First-principles data

In experiments on unstrained ZnSe (F-43m), the band gap is 2.82 eV. With PBE, we obtain for zinc-blende ZnSe (F-43m) (-2.4% uniaxial strain along [001]) a calculated lowest direct bandgap of 1.315 eV.